Computed values

A palladium-for-gold substitution (Pd_Au) in orthorhombic NaAuGe [Imm2] (substitution level 1/8) was studied in DFT-PBEsol, where its DOS within ~0.4 eV of EF equals 0.321 states/eV per atom. cubic Yb₄Rh₇As₆ [Im3̄m] was studied in DFT-r2SCAN (remark: 4f moments left out), where its DOS within ~0.4 eV of EF equals 0.385 states/eV per atom and its max. atomic spin moment ms equals 0.000 μB. A carbon-for-boron substitution (C_B) in tetragonal LaRu₂In₂B [P4/mmm] (substitution level 1/4) was studied in MS0, where its DOS within ~0.4 eV of EF equals 0.351 states/eV per atom. Within MS-B86bl, tetragonal WPd₄ [I4/m] is found to have a DOS within ~0.4 eV of EF of 0.690 states/eV per atom. Zr substituting for Ga in Cr2GaC MAX phase [P63/mmc] (12.5% Zr) was studied in OFR2, where its DOS within ~0.4 eV of EF equals 0.835 states/eV per atom. A sulfur-for-phosphorus substitution (S_P) in tetragonal SrScP [P4/nmm] (substitution level 1/8) was studied in TM, where its DOS within ~0.4 eV of EF equals 0.871 states/eV per atom. Within DFT-r2SCAN, Al substituting for Nb (7-fold site) in Nb5Te4 [I4/m] (20% Al) is found to have a DOS within ~0.4 eV of EF of 0.509 states/eV per atom. Within DFT-PBEsol, hexagonal ScCuGe [P6̄2m] is found to have a DOS within ~0.4 eV of EF of 0.228 states/eV per atom. Within r2SCAN+SOC, orthorhombic Pd₂CuSn [Pmmm] is found to have a DOS within ~0.4 eV of EF of 0.439 states/eV per atom. Within HSE12s, tetragonal Mg₄In₄Sn [I4/mmm] is found to have a DOS within ~0.4 eV of EF of 0.359 states/eV per atom. Within MS2, a neutral platinum-on-silver antisite defect (Pt_Ag) in tetragonal ZrPt₆Ag [P4/mmm] (cell size N_atoms = 32) is found to have a DOS within ~0.4 eV of EF of 0.804 states/eV per atom. Within r2SCAN+SOC, a neutral gold-on-gallium antisite defect (Au_Ga) (next to 4 Au and 6 Cu) in triclinic Au₃Cu₇Ga₄ [P1̄] (cell size N_atoms = 28) is found to have a DOS within ~0.4 eV of EF of 0.285 states/eV per atom. Cl substituting for O in Ra2ScPtO6 [Fm-3m] (1 in 24) was studied in r2SCAN+rVV10, where its DOS within ~0.4 eV of EF equals 0.510 states/eV per atom. A neutral selenium interstitial (Seᵢ) in triclinic Y₅SiSe₅ [P1̄] (cell size N_atoms = 33) was studied in r2SCAN+rVV10, where its DOS within ~0.4 eV of EF equals 0.253 states/eV per atom. Within DFT-r2SCAN, hexagonal PdSe [P6₃/mmc] is found to have a DOS within ~0.4 eV of EF of 0.529 states/eV per atom. Within DFT-PBEsol, a palladium-for-cobalt substitution (Pd_Co) in Heusler Co₂MnGa (substitution level 1/16) (remark: doubtful) is found to have a DOS within ~0.4 eV of EF of 0.642 states/eV per atom. Within DFT-r2SCAN, tetragonal Y₂CrPt₃Si₄ [P4̄m2] is found to have a DOS within ~0.4 eV of EF of 0.343 states/eV per atom, a spin polarization near the Fermi level of -1.34 % and a max. atomic spin moment ms of 2.872 μB. Au substituting for Ni in Mg2Ni3B [R-3m] (1 in 12) was studied in DFT-r2SCAN, where its DOS within ~0.4 eV of EF equals 0.415 states/eV per atom. Co substituting for Si in VSi2 [P3212] (1 in 18) was studied in r2SCAN+rVV10, where its DOS within ~0.4 eV of EF equals 0.522 states/eV per atom. A silver-for-nickel substitution (Ag_Ni) in tetragonal SrCuNiP₂ [I4̄m2] (substitution level 1/5) was studied in mBEEF, where its DOS within ~0.4 eV of EF equals 0.276 states/eV per atom. The neutral nitrogen interstitial (Nᵢ) in rhombohedral Zr₆TiC₇ [R3̄m] (cell size N_atoms = 42) was studied in DFT (LDA), where its DOS within ~0.4 eV of EF equals 0.216 states/eV per atom. A neutral vacancy on the germanium sublattice (V_Ge) in tetragonal Zr₂RuGe₂ [P4/mbm] (cell size N_atoms = 30) was studied in r2SCAN+rVV10+SOC, where its DOS within ~0.4 eV of EF equals 0.504 states/eV per atom. An aluminum-for-silicon substitution (Al_Si) (next to 4 Co and 6 Si) in rhombohedral MoRuCoSi₃ [R3m] (substitution level 1/18) was studied in r2SCAN+rVV10, where its DOS within ~0.4 eV of EF equals 0.348 states/eV per atom. Within DFT-r2SCAN, trigonal NaBa₃Ru₂O₉ [P3̄m1] is found to have a DOS within ~0.4 eV of EF of 0.627 states/eV per atom. triclinic Ag₇Al [P1̄] was studied in DFT-r2SCAN, where its DOS within ~0.4 eV of EF equals 0.263 states/eV per atom. A molybdenum-for-titanium substitution (Mo_Ti) in orthorhombic Ti₂Zn₅Sn [Pbam] (substitution level 1/8) was studied in DFT-HSE06, where its DOS within ~0.4 eV of EF equals 0.308 states/eV per atom. Within HISS, ScNi5Ga7 [Imm2] (remark: doubtful: the average over energy may be far from the value at the Fermi level itself, and can even change the other way) is found to have a DOS within ~0.4 eV of EF of 0.312 states/eV per atom. A neutral Cu interstitial in CaCuAl [I4/mmm] (30-atom cell) was studied in r2SCAN+rVV10, where its DOS within ~0.4 eV of EF equals 0.339 states/eV per atom. hexagonal Zr₆MnPb₂ [P6̄2m] was studied in DFT (LDA), where its DOS within ~0.4 eV of EF equals 1.003 states/eV per atom. A platinum-for-palladium substitution (Pt_Pd) (next to 6 Sn and 3 Y) in trigonal YPdSn [P31m] (substitution level 1/9) was studied in DFT-HSE06, where its DOS within ~0.4 eV of EF equals 0.308 states/eV per atom. Within DFT-PBEsol, a palladium-for-nickel substitution (Pd_Ni) (next to 4 Cu and 8 Ni) in monoclinic Ni₃Cu [C2/m] (substitution level 1/27) is found to have a DOS within ~0.4 eV of EF of 1.342 states/eV per atom, a spin polarization near the Fermi level of -52.80 %, a M_tot per cell of 13.81 μB and a max. atomic spin moment ms of 0.554 μB. Within vdW-DF3-opt2, a silver-for-copper substitution (Ag_Cu) in orthorhombic IrCu₂Al₄ [Cmmm] (Ag doping level: 25%) is found to have a DOS within ~0.4 eV of EF of 0.233 states/eV per atom.